Relaxed structures from a DFT study of Si at the Σ13 (510)[001] symmetric tilt grain boundary in fcc Al

They can include metastable forms and reference structures, such as a clean host or a free molecule. Learned potentials proposed many of the starting structures, and made any amorphous part.

A periodic cell (204 Al and 1 Si atoms), relaxed in r2SCAN with the first 30 atoms held:
205
Lattice="11.984 0 0 0 10.1844 0 0 0 27.3918" pbc="T T T"
Al 0.999 0.685 0.149
Al 4.993 0.685 0.149
Al 8.988 0.685 0.149
Al 0.999 6.846 0.127
Al 4.993 6.846 0.127
Al 8.988 6.846 0.127
Al 2.996 8.912 0.15
Al 6.991 8.912 0.15
Al 10.985 8.912 0.15
Al 2.996 4.814 0.486
Al 6.991 4.814 0.486
Al 10.985 4.814 0.486
Al 0.999 2.981 1.488
Al 4.993 2.981 1.488
Al 8.988 2.981 1.488
Al 2.996 0.987 1.898
Al 6.991 0.987 1.898
Al 10.985 0.987 1.898
Al 2.996 7.18 25.396
Al 6.991 7.18 25.396
Al 10.985 7.18 25.396
Al 0.999 9.129 25.543
Al 4.993 9.129 25.543
Al 8.988 9.129 25.543
Al 2.996 1.047 25.821
Al 6.991 1.047 25.821
Al 10.985 1.047 25.821
Al 0.999 3.084 26.283
Al 4.993 3.084 26.283
Al 8.988 3.084 26.283
Al 1.002 9.094 2.145
Al 4.992 9.097 2.145
Al 8.989 9.095 2.143
Al 2.997 7.163 2.307
Al 6.991 7.164 2.306
Al 10.988 7.164 2.306
Al 1 5.338 2.727
Al 4.993 5.336 2.729
Al 8.986 5.335 2.728
Al 2.997 3.395 3.283
Al 6.991 3.393 3.283
Al 10.986 3.394 3.281
Al 0.997 1.361 3.767
Al 4.991 1.361 3.761
Al 8.987 1.362 3.76
Al 2.994 9.546 4.086
Al 6.99 9.544 4.077
Al 10.987 9.543 4.085
Al 1 7.597 4.409
Al 4.989 7.596 4.406
Al 8.99 7.595 4.405
Al 2.992 5.697 4.783
Al 6.987 5.695 4.778
Al 10.989 5.697 4.779
Al 0.997 3.768 5.212
Al 4.987 3.757 5.214
Al 8.989 3.757 5.213
Al 2.993 1.783 5.637
Al 6.989 1.78 5.629
Al 10.985 1.783 5.639
Al 0.996 9.983 6.033
Al 4.988 9.981 6.016
Al 8.984 9.983 6.012
Al 2.985 8.015 6.393
Al 6.986 8.017 6.373
Al 10.991 8.014 6.389
Al 0.998 6.074 6.794
Al 4.977 6.069 6.773
Al 8.996 6.068 6.772
Al 2.99 4.14 7.172
Al 6.987 4.124 7.154
Al 10.989 4.138 7.17
Al 0.994 2.216 7.566
Al 4.986 2.188 7.574
Al 8.984 2.186 7.574
Al 6.985 0.223 7.946
Al 2.994 0.221 7.954
Al 10.977 0.221 7.957
Al 4.983 8.431 8.31
Al 8.986 8.435 8.305
Al 0.993 8.424 8.36
Al 6.984 6.443 8.675
Al 11.003 6.456 8.749
Al 2.972 6.46 8.758
Al 0.993 4.54 9.22
Al 4.998 4.505 9.171
Al 8.97 4.5 9.163
Al 2.996 2.612 9.537
Al 6.984 2.589 9.534
Al 10.974 2.609 9.533
Al 0.992 0.724 9.835
Al 4.979 0.656 9.895
Al 8.985 0.655 9.894
Al 2.998 8.825 10.246
Al 6.984 8.85 10.208
Al 10.968 8.823 10.251
Al 5.064 6.829 10.596
Al 8.916 6.832 10.572
Al 0.987 6.848 10.863
Al 6.991 4.848 11.179
Al 3.018 4.869 11.167
Al 10.951 4.863 11.159
Al 5.001 3.044 11.691
Al 8.969 3.035 11.681
Al 0.991 3.084 11.723
Al 2.998 1.12 11.835
Al 6.98 1.094 11.837
Al 10.971 1.115 11.835
Al 0.995 9.388 11.982
Al 5.009 9.194 12.083
Al 8.952 9.194 12.082
Al 10.552 7.018 12.636
Al 3.352 7.061 12.602
Al 7.017 7.118 12.562
Si 0.965 7.457 13.591
Al 4.98 1.269 13.848
Al 8.977 1.267 13.848
Al 3.012 3.323 13.817
Al 6.98 3.346 13.816
Al 10.934 3.33 13.809
Al 2.978 9.484 13.81
Al 10.979 9.471 13.807
Al 0.984 1.305 13.885
Al 6.975 9.498 13.85
Al 4.971 5.337 14.342
Al 8.963 5.342 14.357
Al 0.981 5.102 14.548
Al 3.016 7.176 15.24
Al 6.964 7.19 15.192
Al 10.927 7.176 15.259
Al 0.983 9.179 15.64
Al 4.969 9.177 15.601
Al 8.981 9.178 15.6
Al 2.996 1.038 15.868
Al 10.961 1.038 15.862
Al 6.976 1.077 15.86
Al 4.974 2.992 16.042
Al 8.982 2.993 16.044
Al 0.987 2.904 16.174
Al 2.985 4.819 16.515
Al 6.972 4.827 16.48
Al 10.966 4.82 16.522
Al 5.001 6.788 17.044
Al 8.945 6.789 17.045
Al 0.986 6.779 17.067
Al 2.983 8.806 17.496
Al 6.976 8.817 17.473
Al 10.971 8.809 17.499
Al 0.989 0.61 17.844
Al 4.985 0.624 17.809
Al 8.973 0.625 17.807
Al 6.979 2.572 18.141
Al 2.998 2.565 18.16
Al 10.962 2.561 18.157
Al 4.992 4.482 18.534
Al 8.967 4.483 18.535
Al 0.988 4.478 18.56
Al 2.989 6.425 18.966
Al 6.976 6.429 18.966
Al 10.965 6.425 18.963
Al 0.988 8.4 19.384
Al 4.989 8.41 19.37
Al 8.973 8.409 19.373
Al 2.992 0.207 19.763
Al 6.98 0.208 19.753
Al 10.97 0.208 19.765
Al 0.994 2.17 20.142
Al 4.993 2.174 20.131
Al 8.974 2.177 20.132
Al 2.99 4.122 20.53
Al 6.983 4.122 20.521
Al 10.977 4.123 20.527
Al 0.99 6.064 20.924
Al 4.989 6.064 20.918
Al 8.979 6.066 20.915
Al 2.99 8.012 21.32
Al 6.985 8.011 21.314
Al 10.977 8.011 21.317
Al 0.994 9.986 21.696
Al 4.991 9.987 21.692
Al 8.981 9.986 21.692
Al 2.993 1.784 22.07
Al 6.987 1.784 22.071
Al 10.98 1.784 22.069
Al 0.996 3.76 22.479
Al 4.992 3.759 22.477
Al 8.985 3.761 22.478
Al 2.994 5.701 22.924
Al 6.99 5.7 22.923
Al 10.983 5.701 22.923
Al 0.994 7.617 23.274
Al 4.991 7.617 23.272
Al 8.984 7.614 23.272
Al 2.994 9.569 23.625
Al 6.99 9.569 23.624
Al 10.984 9.568 23.625
Al 0.998 1.383 23.965
Al 4.995 1.385 23.966
Al 8.987 1.383 23.965
Al 2.995 3.409 24.422
Al 6.99 3.408 24.42
Al 10.982 3.41 24.421
Al 0.995 5.361 24.942
Al 4.995 5.36 24.942
Al 8.99 5.36 24.943

A periodic cell (203 Al and 1 Si atoms), relaxed in r2SCAN with the first 30 atoms held:
204
Lattice="11.984 0 0 0 10.1844 0 0 0 27.3918" pbc="T T T"
Al 0.999 0.685 0.149
Al 4.993 0.685 0.149
Al 8.988 0.685 0.149
Al 0.999 6.846 0.127
Al 4.993 6.846 0.127
Al 8.988 6.846 0.127
Al 2.996 8.912 0.15
Al 6.991 8.912 0.15
Al 10.985 8.912 0.15
Al 2.996 4.814 0.486
Al 6.991 4.814 0.486
Al 10.985 4.814 0.486
Al 0.999 2.981 1.488
Al 4.993 2.981 1.488
Al 8.988 2.981 1.488
Al 2.996 0.987 1.898
Al 6.991 0.987 1.898
Al 10.985 0.987 1.898
Al 2.996 7.18 25.396
Al 6.991 7.18 25.396
Al 10.985 7.18 25.396
Al 0.999 9.129 25.543
Al 4.993 9.129 25.543
Al 8.988 9.129 25.543
Al 2.996 1.047 25.821
Al 6.991 1.047 25.821
Al 10.985 1.047 25.821
Al 0.999 3.084 26.283
Al 4.993 3.084 26.283
Al 8.988 3.084 26.283
Al 0.999 9.093 2.152
Al 4.993 9.094 2.151
Al 8.986 9.092 2.152
Al 2.997 7.159 2.316
Al 6.989 7.16 2.315
Al 10.986 7.16 2.316
Al 0.998 5.333 2.746
Al 4.992 5.332 2.747
Al 8.986 5.332 2.746
Al 2.997 3.388 3.301
Al 6.992 3.385 3.3
Al 10.986 3.386 3.298
Al 0.997 1.358 3.777
Al 4.99 1.358 3.777
Al 8.986 1.358 3.775
Al 2.997 9.543 4.1
Al 6.991 9.541 4.097
Al 10.986 9.541 4.096
Al 0.999 7.59 4.424
Al 4.992 7.591 4.424
Al 8.987 7.589 4.424
Al 2.996 5.688 4.807
Al 6.987 5.687 4.803
Al 10.985 5.688 4.802
Al 0.999 3.754 5.243
Al 4.989 3.754 5.241
Al 8.985 3.751 5.242
Al 2.995 1.78 5.657
Al 6.989 1.774 5.657
Al 10.984 1.773 5.659
Al 0.994 9.976 6.041
Al 4.99 9.977 6.042
Al 8.984 9.975 6.039
Al 2.993 8.01 6.416
Al 6.988 8.005 6.41
Al 10.982 8.006 6.408
Al 0.997 6.063 6.815
Al 4.988 6.064 6.813
Al 8.985 6.06 6.808
Al 2.993 4.129 7.21
Al 6.985 4.124 7.199
Al 10.986 4.125 7.2
Al 0.995 2.188 7.612
Al 4.987 2.188 7.611
Al 8.982 2.18 7.604
Al 2.991 0.224 7.976
Al 6.986 0.209 7.98
Al 10.981 0.209 7.982
Al 0.992 8.413 8.361
Al 4.984 8.413 8.36
Al 8.982 8.413 8.356
Al 2.992 6.443 8.78
Al 6.984 6.436 8.766
Al 10.984 6.437 8.768
Al 1.001 4.509 9.242
Al 4.978 4.51 9.241
Al 8.982 4.496 9.216
Al 2.99 2.609 9.591
Al 6.981 2.592 9.569
Al 10.982 2.591 9.571
Al 0.99 0.643 9.922
Al 4.984 0.643 9.922
Al 8.979 0.638 9.919
Al 2.989 8.851 10.232
Al 6.978 8.826 10.255
Al 10.981 8.825 10.256
Al 0.998 6.812 10.736
Al 4.986 6.812 10.729
Al 8.982 6.798 10.711
Al 10.979 4.85 11.239
Al 6.986 4.851 11.236
Al 2.993 4.914 11.32
Al 8.979 3.031 11.694
Al 0.999 3.059 11.722
Al 4.978 3.058 11.722
Al 6.975 1.09 11.846
Al 10.983 1.09 11.846
Al 2.987 1.094 11.853
Al 0.985 9.174 12.126
Al 4.983 9.173 12.124
Al 8.976 9.166 12.112
Si 3.005 7.27 12.444
Al 6.996 7.129 12.58
Al 10.974 7.129 12.581
Al 8.975 1.28 13.847
Al 6.999 3.327 13.821
Al 10.949 3.325 13.821
Al 2.982 3.359 13.838
Al 2.982 9.523 13.838
Al 6.98 9.514 13.846
Al 10.967 9.515 13.846
Al 0.987 1.295 13.855
Al 4.982 1.294 13.855
Al 0.92 5.317 14.234
Al 5.04 5.319 14.231
Al 8.974 5.364 14.223
Al 2.974 7.148 15.015
Al 6.979 7.206 15.185
Al 10.962 7.206 15.186
Al 0.996 9.18 15.571
Al 4.967 9.182 15.574
Al 8.972 9.201 15.602
Al 2.982 1.089 15.854
Al 6.976 1.089 15.854
Al 10.975 1.09 15.854
Al 0.987 3.017 16.033
Al 4.982 3.017 16.032
Al 8.977 3.021 16.022
Al 2.979 4.86 16.414
Al 6.978 4.854 16.446
Al 10.968 4.855 16.448
Al 1.01 6.801 16.965
Al 4.954 6.801 16.962
Al 8.975 6.806 17.001
Al 2.982 8.811 17.436
Al 6.97 8.833 17.462
Al 10.979 8.834 17.462
Al 0.988 0.64 17.788
Al 4.981 0.64 17.789
Al 8.977 0.651 17.797
Al 2.985 2.602 18.117
Al 6.978 2.601 18.124
Al 10.976 2.602 18.124
Al 0.991 4.511 18.494
Al 4.977 4.509 18.493
Al 8.978 4.508 18.504
Al 2.983 6.44 18.921
Al 6.968 6.446 18.922
Al 10.983 6.447 18.922
Al 0.994 8.419 19.34
Al 4.979 8.419 19.339
Al 8.978 8.424 19.345
Al 2.986 0.216 19.721
Al 6.981 0.222 19.735
Al 10.975 0.224 19.735
Al 0.994 2.193 20.103
Al 4.985 2.193 20.104
Al 8.982 2.195 20.111
Al 2.988 4.139 20.498
Al 6.981 4.141 20.498
Al 10.981 4.143 20.498
Al 0.992 6.081 20.89
Al 4.984 6.081 20.889
Al 8.981 6.083 20.887
Al 2.988 8.023 21.294
Al 6.982 8.024 21.294
Al 10.981 8.024 21.293
Al 0.996 9.998 21.671
Al 4.987 9.997 21.671
Al 8.985 9.998 21.677
Al 2.991 1.793 22.049
Al 6.986 1.796 22.052
Al 10.982 1.796 22.051
Al 0.999 3.77 22.458
Al 4.993 3.769 22.458
Al 8.988 3.77 22.458
Al 2.993 5.708 22.909
Al 6.99 5.709 22.907
Al 10.984 5.708 22.907
Al 0.995 7.623 23.261
Al 4.99 7.624 23.261
Al 8.986 7.624 23.261
Al 2.993 9.573 23.613
Al 6.987 9.576 23.613
Al 10.983 9.576 23.614
Al 0.997 1.388 23.954
Al 4.994 1.389 23.954
Al 8.989 1.39 23.955
Al 2.993 3.41 24.408
Al 6.988 3.411 24.41
Al 10.982 3.412 24.41
Al 1 5.362 24.931
Al 4.994 5.362 24.932
Al 8.991 5.362 24.93

A periodic cell (203 Al and 1 Si atoms), relaxed in r2SCAN with the first 30 atoms held:
204
Lattice="11.984 0 0 0 10.1844 0 0 0 27.3918" pbc="T T T"
Al 0.999 0.685 0.149
Al 4.993 0.685 0.149
Al 8.988 0.685 0.149
Al 0.999 6.846 0.127
Al 4.993 6.846 0.127
Al 8.988 6.846 0.127
Al 2.996 8.912 0.15
Al 6.991 8.912 0.15
Al 10.985 8.912 0.15
Al 2.996 4.814 0.486
Al 6.991 4.814 0.486
Al 10.985 4.814 0.486
Al 0.999 2.981 1.488
Al 4.993 2.981 1.488
Al 8.988 2.981 1.488
Al 2.996 0.987 1.898
Al 6.991 0.987 1.898
Al 10.985 0.987 1.898
Al 2.996 7.18 25.396
Al 6.991 7.18 25.396
Al 10.985 7.18 25.396
Al 0.999 9.129 25.543
Al 4.993 9.129 25.543
Al 8.988 9.129 25.543
Al 2.996 1.047 25.821
Al 6.991 1.047 25.821
Al 10.985 1.047 25.821
Al 0.999 3.084 26.283
Al 4.993 3.084 26.283
Al 8.988 3.084 26.283
Al 0.999 9.091 2.147
Al 4.994 9.089 2.146
Al 8.985 9.088 2.145
Al 2.995 7.158 2.309
Al 6.989 7.157 2.313
Al 10.984 7.158 2.309
Al 0.998 5.331 2.742
Al 4.989 5.331 2.74
Al 8.985 5.331 2.738
Al 2.996 3.383 3.293
Al 6.99 3.383 3.293
Al 10.986 3.382 3.294
Al 0.995 1.349 3.771
Al 4.993 1.345 3.771
Al 8.983 1.345 3.769
Al 2.995 9.533 4.09
Al 6.989 9.533 4.088
Al 10.983 9.532 4.092
Al 0.997 7.587 4.415
Al 4.993 7.582 4.417
Al 8.985 7.582 4.415
Al 2.994 5.68 4.791
Al 6.988 5.68 4.794
Al 10.982 5.681 4.791
Al 0.996 3.739 5.225
Al 4.99 3.74 5.224
Al 8.982 3.741 5.225
Al 2.993 1.761 5.647
Al 10.983 1.758 5.65
Al 6.987 1.76 5.652
Al 0.993 9.958 6.028
Al 4.992 9.958 6.031
Al 8.977 9.958 6.032
Al 2.994 7.993 6.396
Al 6.985 7.995 6.396
Al 10.977 7.995 6.395
Al 0.993 6.051 6.788
Al 4.991 6.052 6.792
Al 8.979 6.051 6.79
Al 2.995 4.11 7.18
Al 6.984 4.107 7.18
Al 10.975 4.109 7.181
Al 0.99 2.158 7.59
Al 4.991 2.16 7.592
Al 8.976 2.161 7.592
Al 2.995 0.19 7.971
Al 6.984 0.189 7.975
Al 10.971 0.188 7.971
Al 0.987 8.396 8.336
Al 4.983 8.397 8.352
Al 8.978 8.396 8.353
Al 2.989 6.421 8.75
Al 6.982 6.428 8.751
Al 10.977 6.423 8.75
Al 0.989 4.482 9.148
Al 4.998 4.483 9.184
Al 8.965 4.482 9.185
Al 2.985 2.571 9.552
Al 6.983 2.565 9.56
Al 10.975 2.569 9.553
Al 0.987 0.595 9.895
Al 4.98 0.628 9.918
Al 8.978 0.628 9.918
Al 2.99 8.801 10.252
Al 6.979 8.806 10.25
Al 10.969 8.799 10.252
Al 0.989 6.798 10.678
Al 4.979 6.781 10.707
Al 8.982 6.781 10.71
Al 2.983 4.839 11.163
Al 6.984 4.836 11.212
Al 10.977 4.837 11.16
Al 0.987 2.962 11.591
Al 4.966 3.045 11.698
Al 8.995 3.042 11.698
Al 2.99 1.081 11.845
Al 6.979 1.091 11.845
Al 10.967 1.08 11.844
Al 0.984 9.151 12.113
Al 4.983 9.162 12.117
Al 8.97 9.16 12.117
Al 3.02 7.108 12.585
Al 6.98 7.114 12.58
Al 10.946 7.111 12.584
Si 0.985 5.238 12.979
Al 0.985 1.308 13.84
Al 4.969 1.312 13.85
Al 8.988 1.31 13.849
Al 2.926 3.412 13.847
Al 6.975 3.368 13.818
Al 11.032 3.415 13.849
Al 2.975 9.505 13.845
Al 6.975 9.526 13.847
Al 10.977 9.507 13.844
Al 4.965 5.382 14.26
Al 8.989 5.375 14.258
Al 2.966 7.206 15.205
Al 6.976 7.22 15.186
Al 10.982 7.204 15.205
Al 0.984 9.202 15.603
Al 4.973 9.206 15.59
Al 8.979 9.206 15.592
Al 2.982 1.104 15.849
Al 6.978 1.112 15.847
Al 10.975 1.102 15.851
Al 0.985 3.043 16.038
Al 4.983 3.033 16.025
Al 8.978 3.03 16.025
Al 2.986 4.868 16.486
Al 6.978 4.867 16.452
Al 10.967 4.869 16.49
Al 0.986 6.812 17.021
Al 4.989 6.826 17.013
Al 8.969 6.824 17.013
Al 2.984 8.854 17.476
Al 6.977 8.852 17.464
Al 10.971 8.855 17.477
Al 0.989 0.668 17.791
Al 4.986 0.658 17.797
Al 8.975 0.656 17.797
Al 2.989 2.604 18.138
Al 6.98 2.616 18.129
Al 10.97 2.604 18.139
Al 0.986 4.516 18.523
Al 4.982 4.521 18.508
Al 8.978 4.518 18.506
Al 6.978 6.458 18.943
Al 2.987 6.462 18.953
Al 10.971 6.461 18.954
Al 0.989 8.438 19.355
Al 4.988 8.44 19.362
Al 8.974 8.44 19.36
Al 2.985 0.234 19.743
Al 6.98 0.238 19.737
Al 10.977 0.237 19.744
Al 0.991 2.203 20.121
Al 4.988 2.205 20.114
Al 8.981 2.204 20.114
Al 2.992 4.148 20.516
Al 6.985 4.15 20.507
Al 10.978 4.147 20.516
Al 0.991 6.093 20.907
Al 4.987 6.091 20.901
Al 8.979 6.091 20.9
Al 2.989 8.036 21.304
Al 6.984 8.035 21.3
Al 10.978 8.036 21.304
Al 0.994 10.009 21.68
Al 4.99 10.008 21.683
Al 8.984 10.007 21.682
Al 2.993 1.803 22.059
Al 6.987 1.8 22.062
Al 10.98 1.804 22.059
Al 0.997 3.779 22.468
Al 4.993 3.777 22.466
Al 8.984 3.776 22.467
Al 2.996 5.717 22.913
Al 6.988 5.716 22.914
Al 10.983 5.716 22.913
Al 0.997 7.629 23.27
Al 4.992 7.631 23.267
Al 8.983 7.63 23.267
Al 2.996 9.581 23.619
Al 6.989 9.58 23.618
Al 10.98 9.581 23.619
Al 0.998 1.395 23.959
Al 4.992 1.394 23.961
Al 8.987 1.395 23.959
Al 2.994 3.415 24.415
Al 6.988 3.414 24.415
Al 10.981 3.415 24.414
Al 1.002 5.365 24.938
Al 4.996 5.364 24.936
Al 8.988 5.364 24.937

A slab (203 Al and 1 Si atoms), relaxed in r2SCAN with the first 30 atoms held:
204
Lattice="11.984 0 0 0 10.1844 0 0 0 39.64" pbc="T T F"
Al 2.999 7.162 18.449
Al 6.994 7.162 18.449
Al 10.988 7.162 18.449
Al 1.002 9.094 18.593
Al 4.996 9.094 18.593
Al 8.991 9.094 18.593
Al 2.999 0.992 18.834
Al 6.994 0.992 18.834
Al 10.988 0.992 18.834
Al 1.002 2.989 19.259
Al 4.996 2.989 19.259
Al 8.991 2.989 19.259
Al 2.999 4.817 20.253
Al 6.994 4.817 20.253
Al 10.988 4.817 20.253
Al 1.002 0.695 20.604
Al 4.996 0.695 20.604
Al 8.991 0.695 20.604
Al 1.002 6.855 20.649
Al 4.996 6.855 20.649
Al 8.991 6.855 20.649
Al 2.999 8.909 20.614
Al 6.994 8.909 20.614
Al 10.988 8.909 20.614
Al 1.002 3.091 21.874
Al 4.996 3.091 21.874
Al 8.991 3.091 21.874
Al 2.999 1.053 22.342
Al 6.994 1.053 22.342
Al 10.988 1.053 22.342
Al 6.982 9.697 6.604
Al 10.983 9.697 6.605
Al 1.033 1.34 6.846
Al 4.95 1.34 6.843
Si 2.991 9.69 6.804
Al 8.983 1.375 6.864
Al 2.992 3.331 7.23
Al 6.973 3.334 7.239
Al 10.996 3.334 7.238
Al 1.011 5.29 7.615
Al 4.975 5.291 7.617
Al 8.985 5.273 7.612
Al 2.994 7.286 7.937
Al 6.987 7.267 7.929
Al 10.985 7.267 7.931
Al 0.997 9.208 8.469
Al 4.989 9.209 8.468
Al 8.985 9.216 8.46
Al 2.993 1.006 8.909
Al 6.981 1.008 8.887
Al 10.988 1.009 8.887
Al 1.001 2.937 9.229
Al 4.987 2.936 9.227
Al 8.986 2.951 9.237
Al 2.993 4.885 9.615
Al 6.984 4.899 9.602
Al 10.987 4.9 9.602
Al 1.001 6.842 9.967
Al 4.984 6.843 9.969
Al 8.985 6.837 9.965
Al 2.991 8.771 10.433
Al 6.99 8.778 10.412
Al 10.975 8.778 10.412
Al 1 0.559 10.822
Al 4.984 0.559 10.823
Al 8.983 0.563 10.823
Al 2.993 2.549 11.227
Al 6.985 2.536 11.208
Al 10.984 2.537 11.209
Al 0.99 4.489 11.6
Al 4.996 4.489 11.599
Al 8.985 4.487 11.595
Al 2.993 6.427 11.969
Al 6.989 6.431 11.964
Al 10.979 6.431 11.966
Al 0.991 8.382 12.364
Al 4.992 8.382 12.365
Al 8.983 8.383 12.36
Al 2.992 0.164 12.758
Al 6.987 0.168 12.755
Al 10.98 0.168 12.755
Al 0.993 2.148 13.158
Al 4.994 2.148 13.159
Al 8.985 2.148 13.157
Al 2.997 4.112 13.573
Al 6.994 4.112 13.571
Al 10.982 4.113 13.571
Al 0.999 6.061 13.957
Al 4.992 6.061 13.957
Al 8.988 6.064 13.955
Al 2.995 7.996 14.336
Al 6.991 7.997 14.332
Al 10.983 7.997 14.333
Al 0.999 9.955 14.707
Al 4.995 9.955 14.708
Al 8.989 9.955 14.704
Al 2.999 1.757 15.091
Al 6.995 1.755 15.091
Al 10.987 1.756 15.091
Al 1.002 3.737 15.522
Al 4.996 3.737 15.523
Al 8.991 3.739 15.523
Al 2.998 5.689 15.955
Al 6.992 5.687 15.951
Al 10.989 5.686 15.951
Al 0.999 7.59 16.321
Al 4.994 7.591 16.32
Al 8.989 7.59 16.32
Al 2.996 9.532 16.643
Al 6.992 9.532 16.644
Al 10.986 9.532 16.644
Al 1 1.349 16.966
Al 4.995 1.349 16.966
Al 8.989 1.348 16.965
Al 2.997 3.386 17.447
Al 6.992 3.385 17.447
Al 10.987 3.386 17.448
Al 1 5.338 18.013
Al 4.996 5.338 18.013
Al 8.99 5.338 18.009
Al 1 9.132 22.617
Al 4.996 9.132 22.617
Al 8.99 9.133 22.618
Al 2.997 7.189 22.779
Al 6.99 7.189 22.779
Al 10.986 7.189 22.779
Al 0.999 5.371 23.226
Al 4.994 5.372 23.225
Al 8.988 5.371 23.226
Al 2.998 3.422 23.735
Al 6.992 3.422 23.736
Al 10.988 3.422 23.736
Al 1.002 1.395 24.2
Al 4.996 1.395 24.2
Al 8.991 1.395 24.199
Al 3 9.583 24.543
Al 6.994 9.584 24.544
Al 10.99 9.584 24.543
Al 1.002 7.637 24.896
Al 4.997 7.636 24.896
Al 8.991 7.637 24.896
Al 2.997 5.72 25.251
Al 6.992 5.72 25.252
Al 10.987 5.72 25.251
Al 1.001 3.779 25.691
Al 4.995 3.779 25.691
Al 8.99 3.78 25.69
Al 2.997 1.798 26.1
Al 6.991 1.798 26.1
Al 10.986 1.798 26.1
Al 0.998 10.004 26.492
Al 4.992 10.004 26.492
Al 8.986 10.005 26.491
Al 2.994 8.034 26.872
Al 6.989 8.034 26.872
Al 10.984 8.034 26.872
Al 0.999 6.085 27.267
Al 4.993 6.085 27.268
Al 8.988 6.085 27.267
Al 2.997 4.134 27.667
Al 6.992 4.135 27.667
Al 10.986 4.135 27.667
Al 0.998 2.18 28.048
Al 4.993 2.18 28.048
Al 8.988 2.181 28.047
Al 2.994 0.227 28.435
Al 6.988 0.227 28.434
Al 10.983 0.227 28.434
Al 0.996 8.439 28.819
Al 4.99 8.439 28.82
Al 8.984 8.438 28.819
Al 2.995 6.471 29.231
Al 6.989 6.47 29.231
Al 10.984 6.471 29.23
Al 0.999 4.532 29.668
Al 4.993 4.532 29.669
Al 8.987 4.532 29.668
Al 2.996 2.583 30.037
Al 6.99 2.582 30.037
Al 10.985 2.583 30.036
Al 0.998 0.634 30.407
Al 4.992 0.633 30.408
Al 8.987 0.633 30.405
Al 2.995 8.881 30.759
Al 6.989 8.881 30.759
Al 10.985 8.88 30.758
Al 0.998 6.904 31.176
Al 4.992 6.904 31.176
Al 8.987 6.904 31.176
Al 2.996 4.947 31.711
Al 6.99 4.948 31.711
Al 10.985 4.947 31.71
Al 1.001 2.963 32.021
Al 4.993 2.963 32.022
Al 8.989 2.963 32.02
Al 2.995 1.02 32.407
Al 6.989 1.021 32.406
Al 10.984 1.021 32.404
Al 0.997 9.239 32.781
Al 4.991 9.24 32.783
Al 8.986 9.239 32.78
Al 2.995 7.363 33.039
Al 6.989 7.363 33.039
Al 10.985 7.363 33.039
